Calculated properties

When Ta5VC6 in C2/m, monoclinic is calculated with optB88-vdW, the density of states within about 0.4 eV of the Fermi level is 0.392 states/eV per atom.
When Ti3MoAl8 in Amm2, orthorhombic (+1.5% uniaxial strain along [100]) is calculated with r2SCAN, the density of states within about 0.4 eV of the Fermi level is 0.499 states/eV per atom, the energy relative to the unstrained cell is 1.753 meV/atom and the uniaxial stress, positive in tension is 2.516 GPa.